crystal & symmetry & case & functional & result \\
\hline
ThRu$_{2}$Ge$_{2}$ (100) & I4/mmm & 8.5 Å film & DFT (r2SCAN) & mean NN distance 2.549 Å; slab thickness between the outermost nuclei 6.715 Å; shortest interatomic distance 2.378 Å \\
orthorhombic Ta$_{2}$NiSe$_{5}$ & - & nanosheet, 1 layer & PBE+D3(BJ) & mean NN distance 2.469 Å; height difference Δz between the highest and lowest atoms 4.407 Å; lattice constant a 3.449 Å; b-axis lattice constant 15.56 Å \\
1T-TiTe2 & P-3m1 & sheet, 2 layers & PBE+D3(BJ) & mean NN distance 2.751 Å; height difference Δz between the highest and lowest atoms 9.980 Å; avg. interlayer spacing 6.464 Å \\
CoVP$_{2}$ (11-20) & P6$_{3}$/mmc & 8.2 Å film & DFT (PBE) & mean NN distance 2.218 Å; slab thickness between the outermost nuclei 7.034 Å; shortest interatomic distance 2.116 Å \\